{"compound": "Ti₈CN₃", "space_group": "Cmmm", "system": "O atom occupying a N lattice site (O_N) (site 2 of 2), 1 of 6 replaced", "method": "PBEsol", "ΔE_sub [eV]": -1.52}
{"compound": "SrAlSi", "space_group": "P6̄m2", "system": "Sb atom occupying a Si lattice site (Sb_Si), 1 of 8 replaced", "method": "PW91", "ΔE_sub [eV]": 0.09}
{"compound": "TaMo3S8", "space_group": "Pmm2", "system": "Br substituting for S (site 1 of 4), 1 in 16", "method": "PBE+D3(BJ)", "ΔE_sub [eV]": 0.03}
{"compound": "K₂TaNbO₆", "space_group": "Fm3̄m", "system": "Ca atom occupying a K lattice site (Ca_K), 1 of 6 replaced", "method": "MACE-MPA-0 (machine-learned potential)", "ΔE_sub [eV]": -2.12}
{"compound": "AgTaS3", "space_group": "Cmcm", "system": "Zr substituting for Ta, 1 in 6", "method": "r²SCAN", "remark": "doubtful: it includes the strain energy of another functional's geometry", "ΔE_sub [eV]": -1.13}
{"compound": "double perovskite Ba₂CoWO₆", "system": "In atom occupying a Co lattice site (In_Co), 1 of 4 replaced", "method": "PBEsol", "ΔE_sub [eV]": -1.31}
{"compound": "Cs₃La₃Si₂I₄", "space_group": "Cc", "system": "Hf atom occupying a La lattice site (Hf_La) (site 1 of 3), 1 of 6 replaced", "method": "PET-OMat-S (machine-learned potential)", "ΔE_sub [eV]": 2.26}
{"compound": "RuO2", "space_group": "P42/mnm", "system": "Cl substituting for O, 1 in 16", "method": "LAK", "remark": "doubtful: it includes the strain energy of another functional's geometry", "ΔE_sub [eV]": 2.39}
{"compound": "PdSe₂", "space_group": "Pa3̄", "system": "S atom occupying a Se lattice site (S_Se), 1 of 16 replaced", "method": "PBE", "ΔE_sub [eV]": 0.18}
{"compound": "YAgF4", "space_group": "R-3m", "system": "Pb substituting for Y, 1 in 4", "method": "PET-OMat-S (machine-learned potential)", "ΔE_sub [eV]": 7.77}
{"compound": "3R-Nb₂CS₂", "system": "P atom occupying a S lattice site (P_S), 1 of 14 replaced", "method": "rev-vdW-DF2", "ΔE_sub [eV]": 1.64}
{"compound": "YNbSe₄", "space_group": "P2/m", "system": "W atom occupying a Nb lattice site (W_Nb), 1 of 4 replaced", "method": "rev-vdW-DF2", "ΔE_sub [eV]": 1.92}
{"compound": "V₆OsGe", "space_group": "Pm3̄", "system": "As atom occupying a Ge lattice site (As_Ge), 1 of 4 replaced", "method": "PET-OMAD-S (machine-learned potential)", "ΔE_sub [eV]": -0.42}
{"compound": "BaThTe₄", "space_group": "C2/m", "system": "S atom occupying a Te lattice site (S_Te) (next to 1 Te), 1 of 24 replaced", "method": "SevenNet-l3i5 (machine-learned potential)", "ΔE_sub [eV]": -0.34}
{"compound": "In₂BPAs₂", "space_group": "I4̄m2", "system": "Ge atom occupying a B lattice site (Ge_B), 1 of 5 replaced", "method": "PBE", "ΔE_sub [eV]": -1.60}
{"compound": "SnGe₄Se₂Te₃", "space_group": "Cm", "system": "Bi atom occupying a Se lattice site (Bi_Se) (site 2 of 2), 1 of 6 replaced", "method": "PBE", "remark": "doubtful: it includes the strain energy of another functional's geometry", "ΔE_sub [eV]": 1.24}
{"compound": "NaTl-type LiZn", "system": "Ga atom occupying a Zn lattice site (Ga_Zn), 1 of 16 replaced", "method": "PET-MAD-S 1.6 (machine-learned potential)", "ΔE_sub [eV]": -0.44}
{"compound": "ordered AlP₀.₅As₀.₅", "space_group": "R3m", "system": "Ge atom occupying an Al lattice site (Ge_Al) (next to 1 As and 3 P), in-plane biaxial strain of +4.5%, (0001) orientation (pseudocubic {111}), 1-in-14 substitution", "method": "BLYP", "remark": "doubtful: it includes the strain energy of another functional's geometry", "ΔE_sub [eV]": 2.41}
{"compound": "WSeTe", "space_group": "P-6m2", "system": "As substituting for Se, 1 in 8", "method": "PBE", "remark": "doubtful: it includes the strain energy of another functional's geometry", "ΔE_sub [eV]": 1.31}
{"compound": "rutile SnO₂", "space_group": "P4₂/mnm", "system": "Cl atom occupying an O lattice site (Cl_O), 1 of 32 replaced", "method": "r²SCAN", "remark": "doubtful", "ΔE_sub [eV]": 3.85}
{"compound": "ordered Hf₀.₅Zr₀.₅C", "space_group": "R3̄m", "system": "B atom occupying a C lattice site (B_C), 1 of 14 replaced", "method": "PBEsol", "remark": "doubtful", "ΔE_sub [eV]": 1.17}
{"compound": "HfSnS4", "space_group": "P3m1", "system": "In substituting for Hf, 1 in 4", "method": "r2SCAN+D3(BJ)", "ΔE_sub [eV]": 4.99}
{"compound": "alpha-Ta₂C", "space_group": "P3̄m1", "system": "O atom occupying a C lattice site (O_C), 1 of 9 replaced", "method": "MACE-MPA-0 (machine-learned potential)", "ΔE_sub [eV]": -0.89}
{"compound": "SnPbTe₂", "space_group": "R3̄m", "system": "Se atom occupying a Te lattice site (Se_Te), 1 of 14 replaced", "method": "LDA", "remark": "doubtful: it includes the strain energy of another functional's geometry", "ΔE_sub [eV]": -0.17}
{"compound": "Cu2H2OS", "space_group": "Pm", "system": "As substituting for S, under +0.8% of biaxial strain in the (001) plane (on the ordered crystal's own axes), 1 in 4", "method": "PBE", "ΔE_sub [eV]": 0.80}
{"compound": "PdPb₂", "space_group": "I4/mcm", "system": "Ni atom occupying a Pd lattice site (Ni_Pd), 1 of 8 replaced", "method": "WC", "remark": "doubtful: it includes the strain energy of another functional's geometry", "ΔE_sub [eV]": 1.17}
{"compound": "ordered Sn₀.₂₅Si₀.₂₅Ge₀.₅", "space_group": "P3m1", "system": "In atom occupying a Sn lattice site (In_Sn) (site 3 of 3), 1 of 9 replaced", "method": "PBEsol", "ΔE_sub [eV]": 0.28}
{"compound": "In₂GaAl₃N₆", "space_group": "P3m1", "system": "C atom occupying a N lattice site (C_N) (site 4 of 6), 1 of 18 replaced", "method": "r2SCAN+D3(BJ)-ATM", "remark": "doubtful: it includes the strain energy of another functional's geometry", "ΔE_sub [eV]": 4.57}
{"compound": "G-phase Ti₆Ni₁₆Ge₇", "system": "Mo atom occupying a Ti lattice site (Mo_Ti), 1 of 6 replaced", "method": "r²SCAN", "remark": "doubtful: it includes the strain energy of another functional's geometry", "ΔE_sub [eV]": 1.72}
{"compound": "ZnSiN₂", "space_group": "R3m", "system": "Ga atom occupying a Si lattice site (Ga_Si), 1 of 7 replaced", "method": "PET-MAD-S 1.6 (machine-learned potential)", "ΔE_sub [eV]": 1.25}
{"compound": "B2 ScAg", "system": "Mg atom occupying an Ag lattice site (Mg_Ag), 1 of 16 replaced", "method": "PBEsol", "ΔE_sub [eV]": 0.57}
{"compound": "sinoite (Si₂N₂O)", "system": "As atom occupying an O lattice site (As_O), 1 of 6 replaced", "method": "LAK", "remark": "doubtful: it includes the strain energy of another functional's geometry", "ΔE_sub [eV]": 7.14}